| Formula | System | Theory | Remark | Reaction energy per added molecule (from 4 to 4.7 per nm²) [eV] |
|---|---|---|---|---|
| clean copper (111) surface | inhibitor layer of benzenethiol (bound by PhSH → C6H5S* + ½ H2), 1.48 nm² of surface per supercell | RPBE//r²SCAN+rVV10 | r2SCAN+rVV10 missed its lab check on layers' densities and losses | 0.06 |